DFT results

## AuNiSr2 (Amm2)
r²SCAN results
absorptive part of the interband relative permittivity at 3 eV: 7.3
absorptive part of the interband relative permittivity at 5 eV: 2.8

## Ni5MgP3 (Cmcm)
r²SCAN results
Fermi-level DOS projected onto Ni 3d orbitals (per eV per Ni atom): 0.46
Fermi-level DOS projected onto P 3p orbitals (per eV per P atom): 0.31

## ScMg5 (C2/m)
r²SCAN results
reflectance (λ = 450 nm): 74 %
reflectance (λ = 550 nm): 75 %
reflectance (λ = 633 nm): 73 %
reflectance (λ = 650 nm): 73 %

## Ba3Ag3InTe6 (Cmc21)
r2SCAN+rVV10 shifted to the HSE06 gap results
RI at 589 nm (along a): 3.27
refractive index along the b axis at 589 nm: 3.28
refractive index for 589 nm light polarised parallel to the c-axis: 3.32